DFT results

Formula, Space group, Case, Theory, Remark, net magnetic moment μ [Bohr magnetons per atom]
siderite (FeCO3), -, "(0001) biaxial strain, ε = +1.6%", PBEsol, -, 0.80
Gd5Ga2Al, I4/mcm, -, PBE+U, -, 4.69
La2TiMnO6, Fm-3m, -, WC, -, 0.10
NiPS3, C2/m, "under uniaxial strain of +3.6% in the [010] direction, other dimensions fixed", PBE+D3(BJ), not the ground state, 0.39
Al2RuFeO6, C2/m, -, SCAN, -, 0.64
Li2MnTa3O8, R3m, -, HSE06, -, 0.27
CdCuO2, R3m, -, PBEsol, -, 0.12
Pb2MnO4, Fmmm, -, PBEsol, -, 0.00
MnCo2Ni, P4/mmm, -, PBEsol, -, 0.90
Fe3Co3Ni2, Pmmm, -, r2SCAN, -, 1.84
LiCrSnO4, Imma, -, PBE+U, -, 0.00
RuNbO4, Cmmm, +2% biaxial strain in the (001) plane, PW91, -, 0.16